Computed values

When an In atom (bonded to 6 O; 3.88 Å from the defect) at an O vacancy (charge 0; the missing O was bonded to 1 In, 1 Ga and 1 Zn; nearest metals Ga at 1.5 Å, Zn at 1.8 Å, In at 1.8 Å, In at 3.4 Å and Zn at 3.4 Å) in amorphous InGaZnO<sub>4</sub> quenched at 3 K/ps is calculated with DFT-r2SCAN (remark: not checked against measurements; a learned potential made the glass; with the core hole its sign may differ), the In 1s binding energy shift without final-state effects, relative to the In average in the defect-free film is -0.03 eV and the change in the atom's initial-state In 1s binding energy on introducing the defect is 0.10 eV.
We ran optB88-vdW//rev-vdW-DF2 on CH3CH2CHCH2 adsorbed on Rh(111) (remark: the same calculation in rev-vdW-DF2 missed its lab check) and found that its adsorption energy (negative values indicate binding) is -1.29 eV and its E<sub>f</sub> (vs. CH<sub>4</sub>(g), H<sub>2</sub>(g)) is 2.15 eV.
When the gas-phase diatomic PbBr dissociating to Pb + Br is calculated with CCSD(T)//ωB97X-D3(BJ) (remark: not checked against measurements; an atom's spin-orbit lowering may be too small), the BDE at 0 K is 2.76 eV.
When a Sr<sub>Hf</sub>-C<sub>O</sub> pair in monoclinic hafnium(IV) oxide (P2<sub>1</sub>/c) (charge +4, at a 3-fold site of O, C1 symmetry, atom: the defect's C, with 3 O and 1 Hf as neighbours) is calculated with DFT-r2SCAN, the largest eigenvalue of the on-site force-constant matrix (all other atoms held fixed) is 75.0 eV/Å², the self-force constant along the middle principal axis with the rest of the lattice frozen is 66.3 eV/Å² and the self-force constant along the softest principal axis with the rest of the lattice frozen is 25.1 eV/Å².
We ran r2SCAN+rVV10 on the reaction O-H* + SiHCl3 → O-SiCl3* + H2 on methylated amorphous SiO<sub>2</sub> as a model for SiOCH, with 2.8 Si–CH<sub>3</sub> nm⁻² and 1.4 OH nm⁻² (A = 1.45 nm² per cell) (remark: one patch of a glass that a learned potential made; the slab may have a lower form) and found that its length of the new Si-O bond in the product is 1.60 Å.
When WOF<sub>3</sub> (P2<sub>1</sub>2<sub>1</sub>2<sub>1</sub>) is calculated with optB88-vdW//rev-vdW-DF2 (remark: open d shells are described poorly without a U; only collinear orders in a small cell were searched), the net magnetisation per formula unit is 0.82 μB and the largest site-resolved magnetic moment is 0.66 μB.
When one He atom on free-standing pristine monolayer InSe (in its well within the opening) is calculated with r2SCAN+rVV10, the distance from the midplane of the sheet is 0.01 Å, the net atomic charge of He from Bader analysis is -0.07 e, the d<sub>min</sub>(guest He–sheet In) is 2.79 Å, the hole enlargement (displacement away from the guest in the sheet plane, averaged over the nearest atoms) is 0.11 Å, the largest shift in position of a sheet atom is 0.11 Å and the total magnetization is 0.00 μB.
When Ir on In's site in zinc-blende InP (F-43m) (net spin 2 μB at charge 0 and 3 μB at charge -1) is calculated with HISS (remark: the spin is unsure; such barriers missed their lab check, and real ones can be far lower), the ΔE<sub>b</sub> for electron capture, q = 0 (classical, from potential energy curves along the configuration coordinate) is 0.23 eV, the Marcus barrier height for electron trapping at the defect with charge 0 is 0.23 eV and the non-radiative hole-capture barrier by Marcus theory, starting from charge state -1 is 0.96 eV.
We ran r2SCAN ΔSCF on r2SCAN+rVV10 geometries on a surface Co atom (bonded to 9 Co, and to Cl and Mo of the adsorbate; 0.1 Å above the adsorbate-free surface's top heavy atom; one of 4 alike) beside intact adsorbed MoCl5 on Co(0001) (clean surface) (coverage = 1.19/nm2) (remark: its lab check passed, but had no case like this; its calibration, in a metal, may not carry over; at best metastable, as a reacted form is lower; about the mean of a spin-split line) and found that its binding energy of the Co 2p3/2 photoemission line (zero at the Fermi level, calibrated using one measured line) is 778.22 eV.
We ran r2SCAN+rVV10 on a surface O atom (bonded to H and 2 Al; donating an H bond to F; 0.2 Å below the adsorbate-free surface's top heavy atom) beside reacted HF (split into F (on Al) and H (on O)) on bare, unpassivated amorphous Al<sub>2</sub>O<sub>3</sub> (coverage = 0.90/nm2) (remark: one small patch, and a learned potential made the glass; other products may be lower) and found that its d_O-H is 0.98 Å, its minimum bond distance r<sub>min</sub>(O–Al) is 1.81 Å, its longest O–Al bond length is 1.87 Å and its d(H···F) of the donated H-bond is 1.69 Å.
We ran DFT-PBEsol on ThCr2Si2-type BaNi<sub>2</sub>As<sub>2</sub> (r²SCAN geometry) and found that its average Fermi velocity is 4.82 ×10⁵ m/s.
We ran transition-state theory on RPBE with PBEsol's prefactor on a single W adatom on W(110) with 25% of the surface-layer atoms replaced by Mn (remark: not checked against measurements; the added element's arrangement is assumed; the prefactor is assumed, and may be tenfold off) and found that its exchange rate per path with a surface atom at 25 °C is 7.6e-27 s⁻¹, its exchange rate per path with a surface atom at 100 °C is 4.1e-19 s⁻¹, its exchange rate per path with a surface atom at 250 °C is 2.6e-10 s⁻¹ and its exchange rate per path with a surface atom at 400 °C is 2e-05 s⁻¹.
We ran r2SCAN+rVV10 on one Ne atom on free-standing pristine monolayer 1H-MoSe2 (at the transition state for passing through) (remark: within the noise) and found that its real wavenumber along the path with the sheet held still is 34 cm-1.
We ran rev-vdW-DF2 on the reaction RuH* + H* → Ru* + H2* on Al-terminated RuAl(100) (remark: the saddle is only one stage's, and another may be higher; DFT didn't follow the whole path) and found that its stretched Ru-H bond length in the TS geometry (bond breaking) is 1.68 Å, its d<sub>TS</sub>(H–H) of the forming bond is 1.25 Å, its abs(ν<sub>imag</sub>) at the TS, rigid slab is 740 cm⁻¹, its net Bader charge of the adsorbate at the transition state is -1.87 e and its ΔZPE‡ (forward) is -0.05 eV.
When the reaction O-H* + SiH3(NiPr2) → O-SiH3* + HNiPr2 (first ligand exchange) on Si(100)-(2×1), with one OH and one H on each dimer, and every OH on the same side of the row (1.18 nm² cell) is calculated with HSE06-D3(BJ)//r2SCAN+rVV10 (remark: its k-points omit Γ, so the gap may be too wide), the theoretical E<sub>gap</sub> (thin slab, incl. surface states, before reaction) is 1.99 eV, the E<sub>HOMO</sub> − E<sub>vac</sub> of the slab before the reaction step is -5.25 eV, the E<sub>LUMO</sub> − E<sub>vac</sub> of the slab before reaction is -3.26 eV, the theoretical gap between the highest occupied and lowest unoccupied levels of the thin slab at the transition state (surface states included) is 1.95 eV, the theoretical band gap of the thin slab after the reaction step (surface states included, any gas-phase product removed) is 1.99 eV and the top of the slab's occupied states referenced to vacuum after the step once any gaseous product has left is -5.28 eV.
We ran HSE06 ΔSCF on r2SCAN geometries on an O atom (neighbours Zn at 1.99 Å (which has 4 O), In at 2.12 Å (6 O), In at 2.16 Å (5 O), In at 2.34 Å (5 O); 2.47 Å from the defect) at interstitial H (charge -1; as H on metal; nearest metals In at 1.9 Å, In at 2.1 Å, In at 2.9 Å, In at 3.2 Å and In at 3.7 Å) in amorphous mixed oxide of indium, gallium and zinc in the atomic proportions 3:1:1 (remark: not checked against measurements; a learned potential made the glass; usually not the lowest form at this charge; includes a lasting rearrangement of the glass; without the cell's charged background, about 0.2 eV higher per unit of positive charge) and found that its O 1s core-level binding energy shift relative to the O average in the defect-free film is -0.54 eV.